DFT results

antipolar orthorhombic (Pbca) ZrO2 with Si on 6.25% of the cation sites, clamped to the polar phase's (111) plane at 0% biaxial strain, in its own lowest orientation, one quasi-random Zr30Si2O64 cell / r²SCAN+rVV10 (remark: not checked against measurements) / shortest edge length of the pseudo-cubic unit cell: 5.040 angstrom / intermediate pseudocubic lattice parameter: 5.076 angstrom / largest of the three pseudocubic cell lengths: 5.233 angstrom
reaction cyclo[CH2CH2CH2CH2CH2]* → cyclo[CH2CH2CH2CH2CH]* + H* on Si-terminated hexagonal MoSi2(10-11) / r²SCAN+rVV10//rev-vdW-DF2 (remark: the same calculation in rev-vdW-DF2 missed its lab check; the barrier may be too low, as DFT didn't follow the whole path) / intrinsic activation energy of the surface step, from the adsorbed reactant: 1.40 eV / TS energy vs. gas-phase reactant: 0.97 eV
C in place of one Ni atom 1.4 Å below the Al-terminated NiAl(100) surface, C relaxes off the site / rev-vdW-DF2 / signed vertical distance of C above the clean slab's top atoms: 0.60 angstrom / C offset from the lattice site: 1.96 angstrom / shortest d(C–Al): 2.00 angstrom / partial charge on C from Bader analysis: -2.75 e / largest atomic displacement in the host lattice: 0.24 angstrom
gas-phase dissociative electron attachment e⁻ + BMe(AsH3) → B(AsH3) + CH3⁻ / CCSD(T)//ωB97X-D3(BJ) (remark: not checked against measurements; a ground state's spin is unsure) / minimum energy thermochemically required for the reaction at 0 K: 3.65 eV
In-Ga-Zn oxide (amorphous, 1:3:2 metal atomic ratio), O atom (bonded to 1 Ga and 2 Zn at 1.85 to 1.94 Å), defect-free, melt-quenched sample 3 / r²SCAN with semicore states (remark: such values missed their lab check; a learned potential made the glass) / ¹⁷O C_Q: 5.03 MHz
gas-phase dissociative ionization e⁻ + ZnCpMe → ZnCp + CH3⁺ + 2 e⁻ / B2GP-PLYP-D3(BJ)//ωB97X-D3(BJ) (remark: not checked against measurements) / minimum energy thermochemically required for the reaction at 0 K: 12.75 eV
wurtzite LiI, 180° domain wall, (21-30) wall plane, IDB* with kinks 2.5 u.c. apart, migration step = shift of the existing kinks, +3% biaxial strain ⊥ c / DFT-PBEsol (remark: not checked against measurements) / DW energy: 17.9 mJ/m² / domain-wall migration barrier per unit area: 13.2 mJ/m² / polarization change from one side of the DW to the other: 39.3 μC/cm2
reaction Al(Me-amd)* → Al* + Me-amd* on Al-terminated θ-CuAl2(001), Me-amd: N,N'-dimethylacetamidinate / RPBE//rev-vdW-DF2 / intrinsic activation energy of the surface step, from the adsorbed reactant: 0.05 eV
aqueous oxidation of the Si-Si bond of SiH3-SiH3 (a cluster model of silicon) by H2O2 with NH3, 3 extra waters included explicitly, relative to the preassociated etchant at 1 M, multistep oxidation path / DLPNO-CCSD(T)/CBS//B3LYP-D4 plus ωB97M-V/SMD solvation (remark: this method missed its lab check) / relative Gibbs energy of the pre-reactive complex (25 °C, separated reactants as zero): 32.6 kJ mol⁻¹ / ΔG<sub>TS1</sub> relative to the sum of the isolated reactants (Si–O bond making, T = 25 °C): 66.4 kJ mol⁻¹ / ΔG(INT) vs. separated reactants (adduct, 25 °C): 59.3 kJ mol⁻¹ / relative free energy ΔG of transition state 2 (Si–O formation with rupture of Si–Si and O–O) at 25 °C with the separated reactants taken as zero: 81.6 kJ mol⁻¹ / Gibbs free energy of the product complex relative to the separated reactants at 25 °C: -478.5 kJ mol⁻¹
a shorted capacitor of wurtzite AlN (0001) between Si-ended CoSi2(111) electrodes, 8 cation planes thick, fluorite-type CoSi2 strained to fit the film, abrupt single-domain model, planes counted from the interface that the polarization points away from / r²SCAN+rVV10 (remark: not checked against measurements; an electrode reconstructed) / mean cation Bader charge q<sub>Bader</sub> in cation plane 7: 2.40 e / mean cation Bader charge q<sub>Bader</sub> in cation plane 8: 2.29 e
pseudomorphic Co film on the bare W-terminated WC(0001) surface / r²SCAN+rVV10 / epitaxial strain vs. relaxed hcp (0001) of the film material (tension > 0): 18.0 %
one H2S molecule on free-standing monolayer h-BN with a triangular nine-atom hole (six B and three N) whose 9 rim atoms each carry one H / r²SCAN+rVV10 (remark: r2SCAN+rVV10 missed its lab check on the few such cases measured) / physisorption binding energy E<sub>b</sub> (negative for a bound state): -0.340 eV / energy difference between the permeation transition state and the physisorbed state: 0.33 eV
4H-SiC (P6<sub>3</sub>mc), pair made of B at the C position and B at the C position, 4H polytype, charge +1, spin 1/2, on the quasi-cubic site of C and the quasi-cubic site of C, about C1 symmetry, nucleus: B with 4 Si at 1.94 to 2.12 Å, part of the defect and with the most spin / hybrid DFT (HSE06) (remark: probably depends on the cell's size; in a test radical the isotropic part was over 25% off the all-electron value) / principal ¹¹B hyperfine coupling constant of smallest magnitude: -3.18 MHz / intermediate-magnitude principal value of A(¹¹B): -4.22 MHz / largest-magnitude principal value of the ¹¹B hyperfine tensor: 29.7 MHz / core spin-polarisation contribution to the ¹¹B Fermi contact term: -14.1 MHz
amorphous ternary oxide containing indium and gallium in a mole ratio of 3 to 1, O atom (bonded to 4 In; 3.61 Å from the defect) at interstitial H (charge -1; as H on metal; nearest metals In at 1.8 Å, In at 2.0 Å, Ga at 3.3 Å, Ga at 3.4 Å and Ga at 3.5 Å) / DFT (r2SCAN) (remark: such values missed their lab check; a learned potential made the glass; usually not the lowest form at this charge; includes a lasting rearrangement of the glass) / ¹⁷O C_Q: 1.84 MHz / quadrupolar asymmetry: 0.15
the gas-phase dissociation SnH(OMe)3⁻ → Sn(OMe)3⁻ + H / ωB97M-V//ωB97X-D3(BJ) (remark: not checked against measurements) / dissociation energy at 0 K: 0.56 eV
near-interfacial (V_O + NH) defect in a-SiO<sub>2</sub>/a-InGaZnO<sub>4</sub> heterostructure model 2, within non-crystalline InGaZnO<sub>4</sub>, 0.5 Å from interface no. 1 / HISS (remark: one site in one model; includes a wider rearrangement of the stack; not checked against measurements) / E<sub>b</sub> (positive if bound) relative to an isolated NH radical at fixed charge +1: 4.32 eV / E<sub>b</sub> (positive if bound) relative to an isolated NH radical at fixed charge 0: 5.60 eV / NH binding energy E<sub>b</sub> (vs. free radical, E<sub>F</sub> at the a-InGaZnO<sub>4</sub> CBM, positive = bound): 5.60 eV
a 3-atom Rh cluster on bare monoclinic HfO2(-111), lowest form found, unreacted with the surface / rev-vdW-DF2 (remark: the same calculation in r2SCAN+rVV10 missed its lab check) / formation energy per metal atom (reference: bulk metal): 2.44 eV / average binding energy per atom of the supported cluster, free-atom reference (positive = bound): 3.67 eV
disordered RuO<sub>2</sub> on Ru(0001) with an OH density of 3.8 nm⁻² (ruthenium native-oxide model), full inhibitor layer of acetylacetone (enol) (bound by Hacac + OH* → C5H7O2* + H2O), supercell area 1.57 nm², surface density 2.5 molecules per nm² / r²SCAN+rVV10 (remark: one patch of a glass that a learned potential made; sensitive to the site) / work function Φ: 3.94 eV
a Si dangling bond (backed by two Ge and one O) with added NH2 near the interface of HfO2/SiO2 on Si0.75Ge0.25(001) strained to Si, 0.4 Å into the Si0.75Ge0.25 from interface 4, the lower (001) face of Si0.75Ge0.25 against SiO2 / DFT (r2SCAN) (remark: one site in one model; this method missed its lab check) / N–H separation at charge state 0: 1.009 angstrom / harmonic N–H stretching wavenumber in charge state 0: 3587 cm⁻¹ / anharmonic N-H stretch vibration wavenumber, q = 0: 3445 cm⁻¹ / harmonic N-D bond-stretching wavenumber, charge state q = 0: 2621 cm⁻¹ / anharmonic ν(N-D), q = 0: 2545 cm⁻¹
TaO<sub>2</sub> (I4<sub>1</sub>/a) / RPBE//rev-vdW-DF2 (remark: not checked against measurements) / harmonic-phonon reaction enthalpy for formation from solid Ta and O<sub>2</sub> gas (298 K, 1 bar): -2.379 eV per atom
WC (P-6m2), free-standing 1.28 nm thick (0001) film, 9 atomic layers, both faces W-terminated / DFT (r2SCAN) (remark: this method missed its lab check on elements' work functions) / work function: 5.12 eV
Ti(CH3)(NH2)Cp2 adsorbed on N/Ti-terminated TiN(100) / r²SCAN+rVV10//rev-vdW-DF2 (remark: the same calculation in rev-vdW-DF2 missed its lab check) / formation energy w.r.t. Ti(s) + CH<sub>4</sub>(g) + NH<sub>3</sub>(g) + H<sub>2</sub>(g): 10.18 eV
isolated Na⁰–Au⁰ atom pair, lowest state found, positive when the dipole vector (− to +) points toward Au / scalar-relativistic r²SCAN / electric dipole moment at an internuclear distance of 2 Å: -5.71 D / electric dipole moment at an internuclear distance of 2.2 Å: -6.22 D
Zr(NMe2)4 adsorbed on fluorinated α-Al2O3(0001), with 15.3 bridging F per nm², undissociated, 0.73 molecules/nm² / rev-vdW-DF2//r²SCAN+rVV10 (remark: not checked against measurements) / ΔE<sub>ads</sub> (negative means binding): -0.47 eV
SnF4(001), reaction Sn* + 4 F* + 4 Hhfac(g) → Sn vacancy + Sn(hfac)4(g) + 4 HF(g) at a top Sn atom (originally bonded to 6 F), 1.65 nm² cell / HSE06-D3(BJ)//r²SCAN+rVV10 (remark: r2SCAN+rVV10 missed its lab check on which materials etch) / overall reaction energy per atom removed: 3.95 eV
3-layer stack of GaSe in AbbA BccB CbbC stacking, stacking notation starts at the bottom, capitals mark anions / optB86b-vdW (remark: not checked against measurements) / lattice constant (fixed at the monolayer value): 3.773 angstrom / interlayer adhesion energy per interface: 18.63 meV/Å^2 / electrostatic potential step Δφ across the slab (vacuum above minus below): -24.2 mV / out-of-plane 2D polarization (positive upward): -0.214 pC/m
amorphous In-Ga-Zn oxide (In:Ga:Zn = 3:2:1), O atom (neighbours Ga at 1.86 Å (which has 4 O), In at 2.12 Å (4 O), In at 2.44 Å (6 O), In at 2.49 Å (6 O); 2.95 Å from the defect) at an O vacancy (charge +1; the missing O was bonded to 3 In and 1 Ga; nearest metals Ga at 1.5 Å, In at 1.9 Å, In at 2.3 Å, In at 2.9 Å and Ga at 3.7 Å) / DFT (r2SCAN) (remark: not checked against measurements; a learned potential made the glass; this form is never the stable one in HSE06) / ¹⁷O a<sub>iso</sub>: -36.5 MHz / ¹⁷O hyperfine tensor eigenvalue closest to zero: -20.8 MHz / ¹⁷O hyperfine coupling A<sub>yy</sub> (intermediate-magnitude principal value): -20.9 MHz / ¹⁷O hyperfine principal value (largest in magnitude): -67.6 MHz
B at the coincidence interface of Ir(111) with Ti(0001), most stable site, one solute atom per 1.02 nm², matched at 16:13 surface cells, rotated by 13.9°, Ti strained by 2.7% and 2.7% / DFT (r2SCAN) (remark: an idealized interface, with no sites tried inside the Ti; the interface's composition is only metastable) / d<sub>min</sub>(B-Ir) at the B solute: 2.10 angstrom / d<sub>min</sub>(B-Ti) at the B solute: 2.28 angstrom / volume of the Voronoi polyhedron around the B solute: 11.2 Å3
palladium (110) surface, bare before adsorption, with 2.3 × 10¹⁴ Cl atoms/cm² adsorbed, 0.86 nm² supercell / r²SCAN+rVV10 (remark: from a provisional projection; its electronic state is in doubt; r2SCAN+rVV10's magnetism here may be an artefact) / ICOHP(Cl-Pd), mean for added Cl bonded to 2 Pd: -1.88 eV / mean ICOBI per Cl–Pd bond, added Cl with 2 Pd neighbors: 0.28
gas-phase reaction Ru(EtCp)2 → Ru(cyclo[C(CH2)CHCHCHCH])(EtCp) + CH3 / RPBE//PBE0-D3(BJ) (remark: not checked against measurements) / reaction enthalpy at 298 K: 284.2 kJ mol⁻¹
wurtzite GaN (P6<sub>3</sub>mc), Rh in an interstitial position, total magnetic moment 1 μB for q = 0 and 0 μB for q = -1, metastable configuration at q = 0 / hybrid DFT (HSE06) (remark: such values missed their lab check) / reorganization energy in charge state 0, from the optimized geometry of charge state -1: 0.57 eV / Huang–Rhys factor S for relaxation in charge state 0 from the geometry of charge state -1: 11 / effective phonon energy at charge 0, 0/-1 configuration coordinate: 45 meV / reorganization energy in charge state -1, from the optimized geometry of charge state 0: 0.55 eV / Huang–Rhys factor S for relaxation in charge state -1 from the geometry of charge state 0: 11 / effective phonon energy at charge -1, 0/-1 configuration coordinate: 43 meV
InGaZnO<sub>4</sub> quenched into the amorphous state at 3 K ps⁻¹, In atom (neighbours O at 2.08, 2.10, 2.13, 2.23 and 2.25 Å; nearest metal Ga at 3.21 Å; 2.32 Å from the defect) at an O vacancy (charge +1; the missing O was bonded to 3 In; nearest metals In at 1.8 Å, In at 2.3 Å, In at 2.4 Å, Ga at 2.9 Å and Ga at 3.5 Å) / HSE06 on r²SCAN geometries (remark: not checked against measurements; a learned potential made the glass; it may ionize in a larger cell; this method's Ga and In couplings were 30 to 70% too small in two measured radicals; the isotropic part lacks core polarization; this form is never the stable one in HSE06) / Fermi contact term for ¹¹⁵In: 334 MHz / ¹¹⁵In hyperfine coupling tensor principal component (smallest in magnitude): 322 MHz / ¹¹⁵In hyperfine coupling tensor principal component (intermediate in magnitude): 325 MHz / largest-magnitude principal value of the ¹¹⁵In hyperfine tensor: 355 MHz